| Formula | Space group | Method | Result |
|---|---|---|---|
| Pb2NiSi2O7Br | P4bm | HSE06 | volume 14.6 Å³/atom |
| cementite-type Co3C | - | r²SCAN with spin-orbit coupling, self-consistent | self-consistent anisotropy constant K in r2SCAN 0.60 MJ/m³; self-consistent anisotropy energy per magnetic atom in r2SCAN 0.045 meV |